Formula	Space group	Functional	Remark	Bulk modulus [GPa]
C13H9BrN2O2Se	P21/c	rVV10	-	15
SnNiCr	F-43m	DFT-PBEsol	not the ground state	118